r2SCAN meta-GGA run on NbTi on amorphous zirconia (remark: a learned potential made the glass) finished: workfunction of the detached gate metal = 3.688 eV, unrelaxed W_sep = 4.071 J m-2